First-principles data

crystal  case  theory  remark  decadic logarithm of the 200 °C rate coefficient in s⁻¹  decadic logarithm of the 300 °C rate coefficient in s⁻¹  decadic logarithm of the 400 °C rate coefficient in s⁻¹
O diffusion into the Cu(111) surface  θ_O = 5.9 nm⁻² (3 atoms/cell), least-bound adatom, IS: lowest on-surface minimum, FS: lowest subsurface minimum at depth ≤ 2.15 Å, rest of the adlayer still adsorbed  r²SCAN+rVV10 + harmonic transition-state theory on rescaled rev-vdW-DF2 geometries and vibrations  not checked against measurements; rough, as the saddle is mainly a motion of other atoms; the saddle leads to a state with another adatom moved  1.3  3.4  4.9